Computed values

formula; symmetry; theory; formation energy relative to the convex hull [meV/atom]; crystal binding energy relative to isolated atoms [eV/atom]; crystallographic density D_x [g/cm³]
monoclinic GdYBr6; C2, monoclinic; r2SCAN+rVV10; 14; 4.30; 4.32